DFT results

Q: What does DFT-r2SCAN give for Li2NiCrO4 [Imma]?
A: The density is 4.60 g/cm³, the energy above competing phases is 8 meV/atom, the cohesive energy is 4.83 eV/atom and the states at Fermi level is 0.31 per eV per atom.

Q: What does DFT-r2SCAN give for La2PtGe6 [Amm2]?
A: The density is 7.57 g/cm³, the energy above competing phases is 90 meV/atom, the cohesive energy is 4.70 eV/atom and the states at Fermi level is 0.29 per eV per atom.

Q: What does DFT-r2SCAN give for full-Heusler LuPd$_2$Sn?
A: The density is 11.36 g/cm³, the energy above competing phases is -42 meV/atom, the cohesive energy is 4.84 eV/atom and the states at Fermi level is 0.40 per eV per atom.

Task: estimate the DFT-PBE result for Ge3Ir2S3 [R-3] (no spin).
Answer: density 7.79 g/cm³ and cohesive energy 4.81 eV/atom
Experimentally, IrGe1.5S1.5 (alloy, skutterudite-type) has a density of 8.12 g/cm³ (298 K, X-ray diffraction).